Calculated properties

## V12AlAs3 in Pmmm, orthorhombic
r²SCAN results
shortest V–V distance: 2.34 Å
closest V–As contact distance: 2.62 Å
closest V–Al contact distance: 2.65 Å

## KNa2PuO5 in Immm, orthorhombic
r2SCAN+U results
closest Pu–O contact distance: 1.92 Å
closest Na–O contact distance: 2.29 Å
closest K–O contact distance: 2.96 Å